Computed values

## Ba5Ta4O15 (space group P-3m1), Sc substituting for Ba (site 1 of 3), 1 in 5
r²SCAN-L results
remark: doubtful: it includes the strain energy of another functional's geometry
ΔE_sub: 2.28 eV

## Al5InP4Sb2 (space group P3m1), Ga-for-Al substitution (GaAl) (site 1 of 5), substitution level 1/15
HSE06 results
ΔE_sub: 0.46 eV